DFT results

PBEsol on HSE06 geometries predicts that an O vacancy with added F (charge +1; 0.4 Å into the orthorhombic Hf0.5Zr0.5O2 from the interface; nearest its centre are F at 0.0 Å, Zr at 2.1 Å and Hf at 2.1 Å) in a stack of o-Hf₀.₅Zr₀.₅O₂(100)/a-SiO₂ heterostructure (remark: atoms' shifts narrowly missed their lab check; one small model of the interface; the alloy is an ordered stand-in) has a defect-induced Si 2p BE shift in the initial-state approximation (one atom, 2.8 Å from the defect center) of 0.41 eV, a defect-induced O 1s BE shift in the initial-state approximation (one atom, 2.8 Å from the defect center) of 0.40 eV, a defect-induced O 1s BE shift in the initial-state approximation (one atom, 2.9 Å from the defect center) of 0.25 eV, a defect-induced O 1s BE shift in the initial-state approximation (one atom, 3.1 Å from the defect center) of 0.20 eV, a change in O 1s binding energy on introducing the defect (initial-state model, single atom, lower in value of 2 kinds of site 3.2 Å from the defect centre) of 0.22 eV and a defect-induced initial-state O 1s binding-energy shift for one atom 3.2 Å from the defect center (higher-valued of 2 site types at that distance) of 0.43 eV. PBEsol on HSE06 geometries predicts that interstitial H (charge -1; 2.6 Å into the Si from the interface; nearest its centre are H at 0.0 Å, Si at 1.7 Å and Si at 2.4 Å) in a stack of Si(110) with an overlayer of SiO₂ (remark: atoms' shifts narrowly missed their lab check; one small model of the interface) has a defect-induced Si 2p BE shift in the initial-state approximation (one atom, 1.7 Å from the defect center) of -0.84 eV, a defect-induced Si 2p BE shift in the initial-state approximation (one atom, 2.4 Å from the defect center) of -0.43 eV, a change in Si 2p binding energy on introducing the defect (initial-state model, single atom, lower in value of 2 kinds of site 2.5 Å from the defect centre) of -0.54 eV, a defect-induced initial-state Si 2p binding-energy shift for one atom 2.5 Å from the defect center (higher-valued of 2 site types at that distance) of -0.37 eV, an initial-state ΔBE(Si 2p) due to the defect (avg. of 2 atoms, lower ΔBE of 2 site types 2.6 Å from defect center) of -0.55 eV and a defect-induced initial-state Si 2p binding-energy shift for one atom 2.6 Å from the defect center (higher-valued of 2 site types at that distance) of -0.40 eV. PBEsol on HSE06 geometries predicts that interstitial O (charge 0; 1.4 Å into the amorphous SiO2 from the Si/SiO2 interface at the channel's upper face; nearest its centre are O at 0.0 Å, Si at 1.6 Å and Si at 1.6 Å) in a stack of HfO₂/SiO₂ bilayer on (001) silicon (remark: atoms' shifts narrowly missed their lab check; one small model of the interface; atoms move off their sites) has a defect-induced Si 2p BE shift in the initial-state approximation (one atom, 3.4 Å from the defect center) of -0.02 eV, a defect-induced Si 2p BE shift in the initial-state approximation (one atom, 3.6 Å from the defect center) of 0.01 eV, a defect-induced Si 2p BE shift in the initial-state approximation (one atom, 3.9 Å from the defect center) of -0.04 eV, a defect-induced O 1s BE shift in the initial-state approximation (one atom, 4.1 Å from the defect center) of 0.00 eV, an initial-state ΔBE(Si 2p) due to the defect (single atom, 3rd highest ΔBE of 3 site types 4.2 Å from defect center) of -0.09 eV and a defect-induced Si 2p core-level binding energy shift (initial-state approximation, single atom at 4.2 Å from the defect centre, 2nd highest in value of 3 groups there) of 0.04 eV. PBEsol on HSE06 geometries gives an O vacancy (charge 0; 1.7 Å into the amorphous SiO2 from the interface at the C face (000-1) of 4H-SiC; nearest its centre are Si at 1.4 Å, Si at 1.4 Å and O at 2.3 Å) in a stack of SiO2 on the polar faces of 4H-SiC (model 3) (remark: atoms' shifts narrowly missed their lab check; one small model of the interface) a change in Si 2p binding energy on introducing the defect (initial-state model, single atom, lower in value of 2 kinds of site 1.4 Å from the defect centre) of -0.19 eV, a defect-induced initial-state Si 2p binding-energy shift for one atom 1.4 Å from the defect center (higher-valued of 2 site types at that distance) of -0.05 eV, a defect-induced O 1s BE shift in the initial-state approximation (one atom, 2.3 Å from the defect center) of 0.04 eV, a defect-induced O 1s BE shift in the initial-state approximation (one atom, 2.5 Å from the defect center) of 0.01 eV, a defect-induced O 1s BE shift in the initial-state approximation (one atom, 2.6 Å from the defect center) of -0.12 eV and a change in O 1s binding energy on introducing the defect (initial-state model, single atom, lower in value of 2 kinds of site 2.7 Å from the defect centre) of -0.08 eV. PBEsol on HSE06 geometries gives a Ge vacancy (charge -2; 4.9 Å into the Si0.5Ge0.5 from the interface; nearest its centre are Si at 1.2 Å, Si at 2.1 Å and Ge at 2.1 Å) in a stack of pseudomorphic Si0.5Ge0.5 on Si(001) (remark: atoms' shifts narrowly missed their lab check; one small model of the interface) a defect-induced Si 2p BE shift in the initial-state approximation (one atom, 1.2 Å from the defect center) of 0.43 eV, a defect-induced Si 2p BE shift in the initial-state approximation (one atom, 2.1 Å from the defect center) of -0.49 eV, a change in Ge 2p binding energy on introducing the defect (initial-state model, single atom, lower in value of 2 kinds of site 2.1 Å from the defect centre) of -0.65 eV, a defect-induced initial-state Ge 2p binding-energy shift for one atom 2.1 Å from the defect center (higher-valued of 2 site types at that distance) of -0.59 eV, a defect-induced Ge 2p core-level binding energy shift (initial-state approximation, mean of 2 atoms at 3.5 Å from the defect centre) of -0.56 eV and a defect-induced Si 2p BE shift in the initial-state approximation (one atom, 3.5 Å from the defect center) of -0.42 eV. PBEsol on HSE06 geometries predicts that interstitial H (charge -1; 0.1 Å into the Si0.75Ge0.25 from the interface; nearest its centre are H at 0.0 Å, Si at 1.5 Å and O at 2.3 Å) in a stack of SiO2 on Si0.75Ge0.25(110) strained to Si (remark: atoms' shifts narrowly missed their lab check; one small model of the interface) has an initial-state ΔBE(Si 2p) due to the defect (avg. of 2 atoms, lower ΔBE of 2 site types 3.7 Å from defect center) of -0.34 eV, a defect-induced initial-state Si 2p binding-energy shift for one atom 3.7 Å from the defect center (higher-valued of 2 site types at that distance) of -0.20 eV and a defect-induced O 1s BE shift in the initial-state approximation (one atom, 3.7 Å from the defect center) of -0.30 eV. PBEsol on HSE06 geometries gives an O vacancy with added F (charge +1; 5.7 Å into the amorphous SiO2 from the interface; nearest its centre are F at 0.2 Å, Si at 1.6 Å and O at 2.5 Å) in a stack of amorphous InGaZnO₄ with an amorphous SiO₂ overlayer (remark: atoms' shifts narrowly missed their lab check; one small model of the interface) a defect-induced Si 2p BE shift in the initial-state approximation (one atom, 3.0 Å from the defect center) of 0.24 eV, a defect-induced O 1s BE shift in the initial-state approximation (one atom, 3.1 Å from the defect center) of 0.15 eV, a defect-induced O 1s BE shift in the initial-state approximation (one atom, 3.3 Å from the defect center) of 0.13 eV, a change in Si 2p binding energy on introducing the defect (initial-state model, single atom, lower in value of 2 kinds of site 3.7 Å from the defect centre) of 0.14 eV, a defect-induced initial-state Si 2p binding-energy shift for one atom 3.7 Å from the defect center (higher-valued of 2 site types at that distance) of 0.20 eV and a defect-induced O 1s BE shift in the initial-state approximation (one atom, 3.7 Å from the defect center) of 0.07 eV. PBEsol on HSE06 geometries predicts that a Si dangling bond (backed by one Ge, one O and one Si) with added OH (charge 0; 0.2 Å into the amorphous SiO2 from the Si0.75Ge0.25/SiO2 interface at the channel's upper face; nearest its centre are O at 0.5 Å, H at 1.0 Å and Si at 1.3 Å) in a stack of HfO₂/SiO₂ bilayer on (001)-oriented Si₀.₇₅Ge₀.₂₅ epitaxially strained to the Si lattice (remark: atoms' shifts narrowly missed their lab check; one small model of the interface; the alloy is an ordered stand-in) has a defect-induced Si 2p BE shift in the initial-state approximation (one atom, 3.2 Å from the defect center) of 0.06 eV, a defect-induced O 1s BE shift in the initial-state approximation (one atom, 3.3 Å from the defect center) of 0.10 eV, a defect-induced Si 2p BE shift in the initial-state approximation (one atom, 3.5 Å from the defect center) of -0.02 eV, a defect-induced O 1s BE shift in the initial-state approximation (one atom, 3.5 Å from the defect center) of -0.05 eV, a defect-induced O 1s BE shift in the initial-state approximation (one atom, 3.6 Å from the defect center) of -0.06 eV and a defect-induced Si 2p BE shift in the initial-state approximation (one atom, 3.6 Å from the defect center) of 0.11 eV.